Simulation summary

We ran RPBE//rev-vdW-DF2 on CH3CHOH adsorbed on ethylbenzene-precovered Mo(110) (1.7 PhEt/nm²) (1.75 nm² cell, PhEt: ethylbenzene) (remark: the same calculation in rev-vdW-DF2 missed its lab check on clean surfaces; the search may have missed a lower arrangement of the layer; the clean surface's cell may differ in width) and found that its ΔE_ads relative to the clean surface (positive = weaker adsorption) is 0.58 eV.